Simulation summary

interstitial H near the interface of SiO2 on relaxed Si0.25Ge0.75(001), 0.6 Å into the Si0.25Ge0.75 from interface 2, bonded to 2 Si at charge +1, bonded to 1 Si at charge -1 / HISS (remark: one site in one model; its rebonding leaves an atom further out short of a bond; the same calculation in HSE06 missed its lab check) / energy of the +1/-1 transition level relative to the valence-band edge of Si₀.₂₅Ge₀.₇₅ 0.44 eV